Simulation summary

the reaction MoCl4* + SiH3* → MoCl3* + SiH3Cl* on Si-terminated Mo3Si(110) by optB88-vdW//rev-vdW-DF2 (remark: this method puts whole depositions too far uphill) → reaction energy (each species adsorbed separately) -0.53 eV
pristine GaN(10-10), etch step HBr(g) → Br (on 1 Ga) + H (on 1 N) (HBr splitting its H-Br bond, starting over Ga and N), periodic slab with a lateral area of 0.99 nm² by rev-vdW-DF2//r2SCAN+rVV10 (remark: not checked against measurements) → reaction energy (from the separated reactants to the product) -3.04 eV
decomposition of adsorbed CHCCC to adsorbed CHC and adsorbed C2 on the Mo(321) surface by RPBE//rev-vdW-DF2 (remark: not checked against measurements) → reaction energy (each species adsorbed separately) -0.84 eV
CH2CNCH* dissociation to CH2CNC* + H* at the (111) surface of iridium by r2SCAN+rVV10//rev-vdW-DF2 (remark: not checked against measurements) → reaction energy (each species adsorbed separately) -0.08 eV
CH3C(ads) → CH2C(ads) + H(ads) on ε-TaN(10-11) (N termination) by optB88-vdW//rev-vdW-DF2 (remark: not checked against measurements) → reaction energy (each species adsorbed separately) -0.40 eV
RuHF4(a) + H(a) → RuF4(a) + H2(a) on RuAl(100) (Al-terminated) by rev-vdW-DF2 (remark: this method puts whole depositions too far uphill) → reaction energy (each species adsorbed separately) 0.10 eV
amorphous SiO2 with one OH group to six Si (modelled as Si36O75H6), reaction Si-O + HF → Si-F + H-O of one molecule with one Si-O bond, lowest found in a search over such bonds by r2SCAN on r2SCAN+rVV10 geometries (remark: the same calculation in r2SCAN+rVV10 missed its lab check on reaction energies; the glass is a bond-switching model) → reaction energy (from the free gas and the empty glass, negative if favourable) -0.68 eV
CF3C(O)2CHC(CF3)O* dissociation to CF2C(O)CHC(CF3)(O)O* + F* at the (111) surface of copper by RPBE//rev-vdW-DF2 (remark: not checked against measurements) → reaction energy (each species adsorbed separately) 0.94 eV